First-principles data

compound  system  theory  remark  result
β-Si3N4(0001) with 6.0 NH2 and 6.0 NH per nm²  F atom (in F5W; bonded to W; F-W 1.90 Å; one of 4 alike) of the adsorbed product of the step N-H* + WF6 → N-WF5* + HF, coverage 0.67 per nm²  r2SCAN+rVV10  the product may have lower forms  height above the adsorbate-free surface's top heavy atom 1.6 Å
the aqueous cleavage of the Hf-O bond of Hf(OH)3-OHf(OH)3 (a cluster model of HfO2) by acetic acid  3 further explicit waters, etchant at 1 mol/L, a path on which the metal first binds the new group  B3LYP-D4/C-PCM  this method missed its lab check; the metal has fewer neighbors than in many solids, so may react far more easily than its film; the metal may hold too few waters; ωB97M-V's barriers on metals are below measured ones; forms with a further bridge, which can be much lower, were left out  Gibbs energy rise at 25 °C (between the two points that set ωB97M-V's barrier) 45.5 kJ/mol
2H-MoSe₂  Mgᵢ defect  r2SCAN+rVV10 with HSE06 band edges  a further charge may be stable; a lower state may be missing  highest stable charge 2 e; lowest stable charge 0.00 e
AsCl₃/Cu(111), clean surface  coverage 1.14 per nm², reacted: split into As (on Cu) and 3 × Cl (on Cu), 3 As-Cl bonds opened  rev-vdW-DF2  the same calculation in r2SCAN+rVV10 missed its lab check; other products may be lower  reactive adsorption energy from the gas (negative if exothermic) -3.49 eV
monoclinic ZrO₂  Ir_Zr defect, charge -1, atom: O with 3 Zr at 2.07 to 2.13 Å, 2.9 Å from the defect  r²SCAN  -  Bader charge of O (ground state) -1.30 e; change in the Bader charge of O (from the perfect crystal) 0.06 e
gaseous SiF4(thf)  name: tetrafluoro(tetrahydrofuran)silicon  ωB97X-D3(BJ)  -  shortest Si-F distance (center to ligand) 1.583 Å; longest Si-F distance (center to ligand) 1.596 Å; Si-O distance 2.236 Å; smallest F-Si-F angle 100 degrees; largest F-Si-F angle 118 degrees; smallest F-Si-O angle 79 degrees
a-InGaZnO (In:Ga:Zn = 1:1:4)  Ga atom (bonded to 4 O; 3.38 Å from the defect) at an O vacancy (charge 0; the missing O was bonded to 1 Ga and 2 Zn; nearest metals Ga at 1.5 Å, Zn at 1.7 Å, Zn at 1.7 Å, Zn at 3.4 Å and Zn at 3.4 Å)  LAK on r2SCAN geometries  such values missed their lab check; a learned potential made the glass; the sign means little, as η is near 1  quadrupole coupling C_Q of ⁷¹Ga -8.3 MHz
clean Pt(111) surface  reaction Hf(NMe2)4 → C8H23HfN4* + H* (by C-H scission; Hf(NMe2)4 = tetrakis(dimethylamido)hafnium) at a full inhibitor layer of trimethoxy(propyl)silane (bound by Si(nPr)(OMe)3 → SiC6H15O3* + ½ H2; 1.8 per nm²), less one molecule per cell,, 1.67 nm² surface unit cell, gas-phase pressure of 10 Pa  transition-state theory on rev-vdW-DF2//r2SCAN+rVV10  not checked against measurements; with estimated vibrations  Arrhenius activation energy of the reaction from the adsorbed state (250 °C) 0.83 eV; log10 of the rate constant of the reaction from the adsorbed state in s⁻¹ (250 °C) 5.1; log10 of the reverse rate constant in s⁻¹ (250 °C) 4.5; log10 of the reaction probability per collision (250 °C) 0.0
one Fe atom on free-standing pristine monolayer 1H-MoSe2  where it lands  r2SCAN+rVV10  this method missed its lab check  distance from the sheet's mid-plane 2.59 Å
otherwise clean In0.5Ga0.5P(110)  reaction CH3* + H* → CH4(g) (recombinative desorption) at two bonded surface atoms (Ga-CH3 and P-H), 1.36 nm² cell  transition-state theory on ωB97M-V//r2SCAN+rVV10  r2SCAN+rVV10 missed its lab check on barriers; a higher saddle may lie on the way; one random arrangement of the alloy  log10 of the rate constant of crossing the barrier in s⁻¹ (400 °C) -1.5; log10 of the rate constant of crossing the barrier in s⁻¹ (550 °C) 1.2; log10 of the rate constant of crossing the barrier in s⁻¹ (700 °C) 3.0
tetragonal rutile SnO₂  V_Sn defect, charge -3, spin 1/2, about C1 symmetry, nucleus: Sn with 6 O at 1.94 to 2.10 Å, 4.74 Å from the atom with the most spin  DD-PBE0 on HSE06 geometries  -  net spin on the atom (in its Voronoi cell) 0.000 electrons
gas-phase ion-pair formation e⁻ + Hf(SiH3)(OMe)3 → Hf(SiH3)(OMe)2⁺ + OCH3⁻ + e⁻  -  r2SCAN-D4//ωB97X-D3(BJ)  not checked against measurements  thermochemical threshold energy at 0 K 9.90 eV
cubic diamond (C)  Feᵢ defect  DD-RSH-CAM  a lower state may be missing; less sure for a partly filled d or f shell; a charge may not be stable; this method missed its lab check  transition level above valence band (+2/+1) 0.23 eV; transition level below conduction band (+2/+1) 5.33 eV; transition level above valence band (-1/-2) 5.32 eV; transition level below conduction band (-1/-2) 0.23 eV
CH₃CH₂CH₂CH₂* → CH₃CH₂CH₂CH* + H* on Ru(0001)  -  harmonic transition-state theory on optB88-vdW//rev-vdW-DF2  the same calculation in rev-vdW-DF2 missed its lab check on barriers  log10 of the forward rate constant in s⁻¹ (200 °C) 10.0; log10 of the forward rate constant in s⁻¹ (300 °C) 10.5; log10 of the forward rate constant in s⁻¹ (400 °C) 10.8; log10 of the backward rate constant in s⁻¹ (300 °C, per site at unit coverages) 6.6
tetragonal (P42/nmc) HfO2 with Be on 3.12% of the cation sites and compensating vacancies on 1.56% of the O sites  stress-free, one quasi-random Hf31BeO63 cell  HSE06 on r2SCAN+rVV10 geometries  the same calculation in r2SCAN+rVV10 missed its lab check; the tetragonal cell is distorted, and is tetragonal only on average  energy relative to the polar Pca21 phase 31.4 meV per formula unit
antipolar orthorhombic (Pbca) ZrO2 with Ge on 6.25% of the cation sites  clamped to the polar phase's (001) plane at 0% biaxial strain, in its own lowest orientation, one quasi-random Zr30Ge2O64 cell  HSE06 on r2SCAN+rVV10 geometries  not checked against measurements  calculated band gap (counting any defect levels) 4.9 eV
a-InGaZnO (In:Ga:Zn = 4:2:3)  Ga atom (bonded to 4 O; 2.83 Å from the defect) at interstitial H (charge -1; as a hydroxyl; nearest metals Zn at 2.6 Å, In at 2.6 Å, In at 2.7 Å, Ga at 2.8 Å and Ga at 3.1 Å)  HSE06 on r2SCAN geometries  such values missed their lab check; a learned potential made the glass; it may ionize in a larger cell; metals trap two of the electrons, and in HSE06 such forms are almost never as stable as charge +1  quadrupole coupling C_Q of ⁷¹Ga 13.4 MHz
amorphous ternary oxide containing indium and gallium in a mole ratio of 3 to 1  O atom (neighbours In at 2.12 Å (which has 5 O), In at 2.13 Å (5 O), In at 2.21 Å (5 O), In at 2.44 Å (6 O); 1.59 Å from the defect) at an O vacancy (charge +2; the missing O was bonded to 3 In; nearest metals In at 2.3 Å, In at 2.4 Å, In at 2.5 Å, In at 2.8 Å and Ga at 3.7 Å)  r2SCAN with a full core hole  such values missed their lab check; a learned potential made the glass  shift of the onset of the O K-edge absorption (relative to the same atom without the defect) 0.14 eV; shift of the centroid of the O K-edge absorption (relative to the same atom without the defect) -0.05 eV
gas-phase ion-pair formation e⁻ + Si(NEt2)(OMe)3 → Si(NEt2)(OMe)2⁺ + OCH3⁻ + e⁻  -  B2GP-PLYP-D3(BJ)//ωB97X-D3(BJ)  not checked against measurements  thermochemical threshold energy at 0 K 9.15 eV
AlHCl* → AlH* + Cl* on W(110)  -  optB88-vdW//rev-vdW-DF2  this method puts whole depositions too far uphill  reaction energy (each species adsorbed separately) 0.11 eV
a-InGaZnO (In:Ga:Zn = 1:3:6)  Zn atom (neighbours O at 1.91, 1.94 and 2.08 Å; nearest metal Zn at 3.00 Å; 1.86 Å from the defect) at an O vacancy (charge +1; the missing O was bonded to 1 In, 1 Ga and 2 Zn; nearest metals Zn at 1.8 Å, Zn at 1.9 Å, Ga at 2.3 Å, In at 2.5 Å and Zn at 2.8 Å)  HSE06 on r2SCAN geometries  not checked against measurements; a learned potential made the glass; the isotropic part lacks core polarization; this form is never the stable one in HSE06  isotropic ⁶⁷Zn hyperfine coupling 245 MHz; principal ⁶⁷Zn hyperfine value (smallest in size) 235 MHz; principal ⁶⁷Zn hyperfine value (middle in size) 237 MHz; principal ⁶⁷Zn hyperfine value (largest in size) 263 MHz
Mg on B's site in free-standing monolayer h-BN  -  rev-vdW-DF2  depends on the cell's size; a lower bound, as the guest's own compounds aren't counted; not checked against measurements  formation energy when neutral (B-rich, with Mg from hcp Mg) 5.45 eV; formation energy when neutral (N-rich, with Mg from hcp Mg) 2.90 eV
the gas-phase reaction WI → W + I  -  a collision-limit estimate on r2SCAN-D4//PBE0-D3(BJ)  not checked against measurements; a ground state's spin is unsure  log10 of an upper bound on the high-pressure rate constant in s⁻¹ (200 °C) -16.2; log10 of an upper bound on the high-pressure rate constant in s⁻¹ (300 °C) -11.0; log10 of an upper bound on the high-pressure rate constant in s⁻¹ (400 °C) -7.3
ScF₃(100) slab at its fivefold-coordinated site  top Sc atom (originally bonded to 5 F) carrying 1 NH3, 1.62 nm² supercell  r2SCAN+rVV10  -  Bader charge of the Sc atom 2.26 e; total Bader charge of the ligands 0.10 e; outward displacement of the Sc atom 0.04 Å; length of the Sc atom's shortest bond to the surface 2.00 Å; number of the Sc atom's remaining bonds to the surface 5